Simulation summary

Calculations on a freestanding AlN thin film with (101̄0) orientation and 6 cation layers derived from the wurtzite structure (P63mc) (3×2 cell, bare, doped with 1 In for Al per 92 Å² cell, dopants in the outermost cation layer) with r²SCAN+rVV10 (remark: not checked against measurements) yield an effective coordination number averaged over In sites of 3.0, a mean distance from In to its bonded neighbours of 2.073 Å, a mean In Bader charge of 1.45 e and an average change in host bond vectors far from the dopant sites of 0.00 Å.
With RPBE, we obtain for a Ru(0001) B step with a triangular microfacet, Ta at every third edge position and a single Ru adatom at it (remark: the same calculation in r2SCAN+rVV10 missed its lab check on metal adatoms; the added element's arrangement is assumed) a ΔE_ads at the bottom of the step, from the free atom (negative for exothermic adsorption) of -5.341 eV.
Calculations on the reaction O-H* + Mn(EtCp)2 → O-Mn(EtCp)* + EtCpH (first ligand exchange) on hydroxylated m-HfO₂(1̄11) with 2.3 terminal and 2.3 bridging OH groups per nm² (1.31 nm² cell) with r²SCAN+rVV10 (remark: crowded by its periodic images) yield a Bader charge of the reacting H atom at the transition state of 0.42 e and a Bader charge of the reacting Mn atom at the transition state of 1.38 e.
With HISS, we obtain for the H interstitial near the interfaces of a HfO₂/SiO₂/Si(001) gate stack (4.8 Å into the amorphous HfO2 from interface 2, the first interface of SiO2 with HfO2, bonded to 1 O at charge +1, bonded to 3 Hf at charge -1) (remark: one site in one model; shallow levels aren't counted) an equilibrium trap charge state with EF at Ev of Si of 1 e and a stable charge state with the Fermi level at the conduction band minimum of Si of -1 e.
Calculations on the step in which adsorbed CoCl₂ and adsorbed SiCl₃ react to give adsorbed CoCl and adsorbed SiCl₄ on Co/Si-terminated CoSi₂(110) with optB88-vdW//rev-vdW-DF2 (remark: the same calculation in rev-vdW-DF2 missed its lab check; the saddle is only one stage's, and another may be higher; a much lower path may exist; DFT didn't follow the whole path) yield a barrier height from the separately adsorbed reactants of 2.07 eV.
With r²SCAN ΔSCF on r²SCAN+rVV10 geometries, we obtain for an O atom (bonded to C, and to Al of the surface; O-C 1.33 Å, O-surface Al 1.77 Å; one of 2 alike) of intact adsorbed W(CO)6 on clean AlN(101̄0) (coverage 1.08 per nm²) (remark: its lab check passed, but had no case like this; at best metastable, as a reacted form is lower; a bond of the surface opens) an O 1s BE (vs. E_vac of the adsorbate-free surface, one-point calibration to experiment) of 535.99 eV.
With DFT-PBEsol, we obtain for antimony as a solute on the (111) face of Cu in Fm3̄m, cubic (unreconstructed, with the B step (close-packed, with a triangular microfacet), on the vicinal (332) surface with terraces 11.7 Å wide, one Sb per 7.6 Å of step, relative to Sb in place of a top-layer Cu atom in the terrace's middle) (remark: not checked against measurements; sensitive to the k-mesh) a site energy of the solute embedded in the step edge in place of one copper atom of -0.42 eV, a substitutional site energy at a surface-layer Cu position at the step bottom of 1.01 eV, a relative energy of the step-bound adatom configuration (additional Cu atom taken at the bulk energy per atom) of -0.12 eV and a site energy of the solute adsorbed on the terrace, with a bulk reservoir for the extra copper atom of 0.62 eV.
With PBEsol on r²SCAN geometries, we obtain for Sb migration by the interstitial mechanism in NiSi in Pnma (axes b < a < c) (remark: not checked against measurements) a migration barrier Em (∥ [010]) of 1.77 eV, a migration barrier in all three dimensions of 2.42 eV and a solution energy at the highest saddle point, relative to bulk Sb of 6.35 eV.
Calculations on a surface Pt atom (bonded to 9 Pt, and to O of the adsorbate; level with the adsorbate-free surface's top heavy atom) beside intact adsorbed MeOH on clean Pt(111) (coverage 0.94 per nm²) with r²SCAN+rVV10 yield a minimum Pt–Pt bond length of 2.79 Å, an upper end of the Pt–Pt bond-length range of 2.82 Å and a surface–adsorbate Pt–O bond length of 2.27 Å.
Calculations on the activated complex for oxygen diffusion into the silicon-terminated (101̄2) face of NbSi₂ (1.0 O atoms/nm², between its most stable site up to 2.15 Å deep and that 2.15 to 4.3 Å deep) with rev-vdW-DF2 yield a Δr_max (host atoms) of 1.33 Å and a host-lattice strain energy of 2.04 eV.
With DFT-HSE06, we obtain for a nearest-neighbor Mn_Ga–In_Ga pair in GaN (charge 0, spin 2, about Cs symmetry, nucleus: Ga with 4 N at 1.94 to 1.96 Å, 3.13 Å from the atom with the most spin, mean of 2 alike) (remark: the isotropic part lacks core polarization) a ⁶⁹Ga principal hyperfine coupling constant (smallest in magnitude) of 9.16 MHz, a ⁶⁹Ga A-tensor eigenvalue of intermediate magnitude of 9.42 MHz and a principal value of A(⁶⁹Ga) with the greatest magnitude of 11.5 MHz.
Calculations on α-quartz SiO2(10-10) with 7.6 vicinal silanols per nm², after adsorbing 6.1 HCl per nm² (1.31 nm² cell) with r²SCAN+rVV10 yield a mean atoms-in-molecules (AIM) charge by Bader partitioning for added Cl with H coordination number 1 of -0.44 e and a mean Cl-H bond length for added chlorine bonded to 1 H of 1.375 Å.